Simulation summary

compound, symmetry, method, remark, result
ordered In0.2Al0.8N, "Imm2, no. 44", PET-OMAD-S (machine-learned potential), -, ΔEf -1.2 eV/atom
CaMgSe3Sr, "C2/c, no. 15", DFT (LDA), -, average volume per atom 24 Å³ per atom
CaMgSSe, "Amm2, no. 38", DFT (r2SCAN), doubtful: the cell and its end members may not have kept one structure, ΔE_mix vs. Cmcm CaMgS2 and Cmcm CaMgSe2 17.35 meV atom⁻¹
CdGa4P4S, "R3m, no. 160", PET-OMAD-S (machine-learned potential), -, polycrystalline shear modulus in the Voigt-Reuss-Hill approximation 38.97 GPa; isotropic Young's modulus in the Voigt–Reuss–Hill (VRH) scheme 99.56 GPa; second-order elastic constant C11 132.1 GPa; second-order elastic constant C12 46.76 GPa; second-order elastic constant C13 40.32 GPa; second-order elastic constant C33 152.4 GPa